Computed values

[r²SCAN, against HSE06's band edges] SiB₂CP₂ (space group Cmc2₁), interstitial H atom: depth of the donor charge transition level from the CBM = 0.65 eV, acceptor level above the VBM = 1.31 eV, depth of the deepest CTL from the closest band edge = 0.65 eV, H⁺ interstitial formation energy at the valence band edge = 1.58 eV